First-principles data

At the r²SCAN+rVV10 level, Bi₂Mg [I4/mmm, tetragonal] shows a reflectivity at 450 nm of 63 %, a reflectivity at 550 nm of 66 %, a reflectivity at 633 nm of 72 % and a reflectivity at 650 nm of 73 %.

According to DFT-r2SCAN, Au₄CaGe₂ [C2/m, monoclinic] has a reflectivity at 450 nm of 58 %, a reflectivity at 550 nm of 61 %, a reflectivity at 633 nm of 62 % and a reflectivity at 650 nm of 62 %.

According to DFT-r2SCAN, ordered Ta₂Ge₀.₅Si₀.₅C [P-6m2, hexagonal] has a reflectivity at 450 nm of 47 %, a reflectivity at 550 nm of 58 %, a reflectivity at 633 nm of 55 % and a reflectivity at 650 nm of 55 %.

According to DFT-r2SCAN, Au₂Ag₉Ba₃ [Immm, orthorhombic] has a reflectivity at 450 nm of 56 %, a reflectivity at 550 nm of 61 %, a reflectivity at 633 nm of 61 % and a reflectivity at 650 nm of 61 %.

According to DFT-r2SCAN, Co2Ni4Cu [R-3m] has a reflectivity at 450 nm of 63 %, a reflectivity at 550 nm of 64 %, a reflectivity at 633 nm of 68 % and a reflectivity at 650 nm of 69 %.

According to r²SCAN+U, BaPuO2 [R-3m] has a reflectivity at 450 nm of 19 %, a reflectivity at 550 nm of 28 %, a reflectivity at 633 nm of 40 % and a reflectivity at 650 nm of 42 %.

According to DFT-r2SCAN, InTiZr₂C [P4/mmm, tetragonal] has a reflectivity at 450 nm of 54 %, a reflectivity at 550 nm of 50 %, a reflectivity at 633 nm of 47 % and a reflectivity at 650 nm of 46 %.

According to DFT-r2SCAN, AgNiBaP [P4/nmm, tetragonal] has a reflectivity at 450 nm of 42 %, a reflectivity at 550 nm of 45 %, a reflectivity at 633 nm of 44 % and a reflectivity at 650 nm of 46 %.

According to DFT-r2SCAN, Y₄C₂BiSb [P-6m2, hexagonal] has a reflectivity at 450 nm of 48 %, a reflectivity at 550 nm of 51 %, a reflectivity at 633 nm of 49 % and a reflectivity at 650 nm of 49 %.

According to DFT-r2SCAN, ZrY₄P₅ [I4/mmm, tetragonal] has a reflectivity at 450 nm of 35 %, a reflectivity at 550 nm of 37 %, a reflectivity at 633 nm of 38 % and a reflectivity at 650 nm of 37 %.

According to DFT-r2SCAN, PdSrAs [I4₁md, tetragonal] has a reflectivity at 450 nm of 33 %, a reflectivity at 550 nm of 42 %, a reflectivity at 633 nm of 42 % and a reflectivity at 650 nm of 41 %.

At the DFT-r2SCAN level, YRuSi2 [P21/m] shows a reflectivity at 450 nm of 40 %, a reflectivity at 550 nm of 42 %, a reflectivity at 633 nm of 41 % and a reflectivity at 650 nm of 42 %.